## GaAlF6 (space group R-3), Ti on Al's site
hybrid DFT (HSE06) results
charge-state transition level (0/1+) referenced to the VBM: 5.12 eV
donor ionization energy (0/1+): 3.80 eV
acceptor ionization energy (1-/0): 8.60 eV
charge-state transition level (1-/0) under the CBM: 0.32 eV

## MgPdF6 (space group R-3, No. 148)
DFT (r2SCAN) results
nearest-neighbour bond length d(Pd–F): 1.91 Å
nearest-neighbour bond length d(Mg–F): 1.99 Å

## sulvanite Cu3NbS4, fluorine-for-sulfur substitution, in the growth that favours it most
r²SCAN with HSE06 band edges results
formation energy with the Fermi level at midgap: 1.82 eV

## 2H-SnS2, niobium-for-tin substitution
r²SCAN+rVV10 with HSE06 band edges results
charge-state transition level (0/1+) referenced to the VBM: 1.23 eV
donor ionization energy (0/1+): 1.09 eV
acceptor ionization energy (1-/0): 2.08 eV
charge-state transition level (1-/0) under the CBM: 0.24 eV

## Sr3Fe3Nb0.4Sb0.6Si2O14 (space group P321, No. 150), random solid solution
r²SCAN+U results
enthalpy of formation: -2.67 eV/atom

## CuGaSeS (space group Cc, No. 9), (11-1) slab, outermost layer Se, subsurface Ga, Se and Ga, from the bulk band edges
hybrid DFT (HSE06) results
VBM depth below vacuum: 5.69 eV

## Sr2Pd (space group Pnma, No. 62), (100) slab, outermost layer Sr, subsurface Sr
DFT (r2SCAN) results
E_surf: 0.41 J/m2

## tetragonal AgGaS2, self-trapped hole polaron
DFT (r2SCAN) results
remark: no self-trapped carrier was found
polaron stabilization energy: 0.00 eV

## Cu3PSe2S2 (space group Pmn21, No. 31), nitrogen-for-sulfur substitution
r²SCAN with HSE06 band edges results
acceptor ionization energy (1-/0): 0.06 eV
charge-state transition level (1-/0) under the CBM: 1.51 eV

## TaSbO5 (space group C2/c, No. 15), random solid solution
hybrid DFT (HSE06) results
calculated SOC-corrected band gap: 3.71 eV

## MoSb2S (space group C2/m, No. 12), (001) slab, outermost layer Sb, subsurface Sb and Mo
DFT (r2SCAN) results
E_surf: 0.80 J/m2

## hexagonal SrNiO3, (11-20) slab, outermost layer O, subsurface SrNiO
r²SCAN+U results
offset of occupied surface levels above the VB edge: 0.57 eV
mean in-plane tensile surface stress: -0.4 N/m

## wurtzite AlAs, carbon-for-arsenic substitution
r²SCAN with HSE06 band edges results
acceptor ionization energy (1-/0): 0.09 eV
charge-state transition level (1-/0) under the CBM: 2.30 eV

## MgS (space group R3m, No. 160), lithium interstitial, in the growth that favours it most
r²SCAN with HSE06 band edges results
formation energy with the Fermi level at midgap: -0.52 eV

## BiScS3 (space group P21/m, No. 11), nitrogen-for-sulfur substitution, site 2e at 0.52 0.25 0.36
hybrid DFT (HSE06) results
charge-state transition level (1+/2+) referenced to the VBM: 0.01 eV
charge-state transition level (1+/2+) under the CBM: 1.81 eV
charge-state transition level (1-/1+) referenced to the VBM: 0.46 eV
charge-state transition level (1-/1+) under the CBM: 1.36 eV

## HfWSi (space group Pnma), (001) surface, ending in Hf over Si
DFT (r2SCAN) results
E_surf: 2.67 J/m2